PBEsol gives In3GaTe2Se2 [F222] (-1% uniaxial strain along [001]) an E_strain of 0.516 meV/atom and a uniaxial stress (+ tensile, − compressive) of -0.458 GPa. WC predicts that GeSiO4 [Cmmm] (-3% (001) biaxial strain) has an E_strain of 25.30 meV/atom and a half-trace of the in-plane stress tensor (compression negative) of -16.11 GPa. PBE predicts that Na2TaNbO6 [R-3] (-3% [0001] uniaxial strain, lateral dimensions fixed) has an E_strain of 9.482 meV/atom and a uniaxial stress (+ tensile, − compressive) of -7.768 GPa. PBE gives CuPt-ordered InGaSb2 (-1.2% (0001) biaxial strain) an E_strain of 2.754 meV/atom and a half-trace of the in-plane stress tensor (compression negative) of -1.094 GPa. Stillinger-Weber (force field) gives wurtzite GaN [P63mc] (+2% uniaxial strain along [1-100], other dimensions held) an E_strain of 5.014 meV/atom and a uniaxial stress (+ tensile, − compressive) of 7.018 GPa. PET-OMat-S (machine-learned potential) predicts that Sr3CrN3 [P63/m] (uniaxially strained by +1% along [1-100]) has an E_strain of 0.251 meV/atom and a uniaxial stress (+ tensile, − compressive) of 0.374 GPa. PET-MAD-S 1.6 (machine-learned potential) predicts that Mg5In [P-62m] (+0.8% (0001) biaxial strain) has an E_strain of 0.565 meV/atom and a half-trace of the in-plane stress tensor (compression negative) of 0.507 GPa. SevenNet-l3i5 (machine-learned potential) gives Pb2TiSnO6 [Pmm2] (+1.8% shear, axes [010] and [001]) an E_strain of 0.545 meV/atom and a shear component of the stress tensor of 0.750 GPa.